Computed values

- TiN (Fm-3m), in tension along [210], other stresses relaxed: r2SCAN interatomic distance of the most elongated Ti-N neighbor pair at 0% strain in tension 2.116 Å, interatomic distance of the most elongated Ti-N neighbor pair at 1% strain in tension 2.130 Å, interatomic distance of the most elongated Ti-N neighbor pair at 2.5% strain in tension 2.153 Å, interatomic distance of the most elongated Ti-N neighbor pair at 5% strain in tension 2.192 Å, interatomic distance of the most elongated Ti-N neighbor pair at 7.5% strain in tension 2.235 Å, interatomic distance of the most elongated Ti-N neighbor pair at 10% strain in tension 2.280 Å
- Li₂AuGa (F4̄3m): r2SCAN (remark: not checked against measurements) Li-s fraction of the projected DOS at the Fermi energy 6 %, Li p-state weight in the summed PDOS at E_F 5 %, Au-s fraction of the projected DOS at the Fermi energy 4 %, Au p-state weight in the summed PDOS at E_F 6 %, PDOS_Au-d(E_F)/ΣPDOS(E_F) 10 %, Ga-s fraction of the projected DOS at the Fermi energy 5 %